crystal  space group  system  functional  remark  result
BaIr2B2  I4/mmm  r2SCAN structure  LAK  -  Fermi velocity averaged over the Fermi surface 5.83 ×10⁵ m/s
Ca2Pd3Ge  R-3m  r2SCAN structure  PBEsol + Boltzmann transport with a constant mean free path  the same calculation in r2SCAN missed its lab check; a component's sign depends on the scattering that is assumed  ordinary RH at 295 K (H ∥ a, low-field limit, negative if electron-like) -4.03 ×10⁻¹⁰ m³/C; low-field ordinary Hall coefficient RH at 295 K for B ∥ c 0.599 ×10⁻¹⁰ m³/C; orientationally averaged weak-field ordinary Hall coefficient at 295 K -2.49 ×10⁻¹⁰ m³/C
hydroxylated beta-Ga2O3 (010) surface with 5.8 terminal and 5.8 bridging OH groups per square nanometre  -  reaction O-H* + O-Sn(NMe2)3* → (O)2Sn(NMe2)2* + HNMe2 (later ligand exchange; following O-H* + Sn(NMe2)4 → O-Sn(NMe2)3* + HNMe2; the grafted Sn is bonded to one O and one OH of the surface), slab model with a 1.37 nm² lateral cell  transition-state theory on r2SCAN+rVV10  this method missed its lab check on barriers; a higher saddle may lie on the way; the products lie above the transition state  log10(k/s⁻¹) from the start of the reaction path at 100 °C 10.4; log10(k/s⁻¹) from the start of the reaction path at 200 °C 10.9; log10(k/s⁻¹) from the start of the reaction path at 300 °C 11.1; log10(k/s⁻¹) from the start of the reaction path at 400 °C 11.3
Rh substituted at the Ru position in non-crystalline Ru50Ta50  -  avg. over sites  RPBE on r2SCAN geometries  the same calculation in r2SCAN missed its lab check; a learned potential made the glass; only 2 sites gave a value; sites were chosen for an easy hop of the host's atom  ΔEa vs Ru self-diffusion, vacancy hop (barrier difference − binding) -0.09 eV